Formula; Space group; System; Method; Unit cell dimension a [Å]; Lattice constant c [Å]; Average distance from the dopant site to its 12 nearest neighbors [Å]; Volume change per atom [%]
InZnAu₁₄; P4/mmm, No. 123; Ag substituting for Au (site 2 of 5), 1 out of 28; DFT (r2SCAN); 5.895; 8.061; 2.935; -0.066